First-principles data

CdSiPCl in P3m1 was studied in rev-vdW-DF2, where its length of lattice vector a equals 4.043 Å, its length of lattice vector c equals 13.59 Å, its D_calc equals 3.573 g/cm^3 and its mean NN distance equals 2.459 Å.